Calculated properties

Compound; Case; Method; Remark; Intrinsic barrier from the adsorbed state [eV]; Energy of the TS referenced to the separated reactants [eV]; Activation energy of the reverse reaction [eV]
bare monoclinic ZrO2(-111); etch step CH3F(g) → CH3 (on 1 O) + F (on 1 Zr) (CH3F breaking its C-F bond), 1.33 nm² cell; HSE06-D3(BJ)//r²SCAN+rVV10; not checked against measurements; 1.67; 1.00; 2.93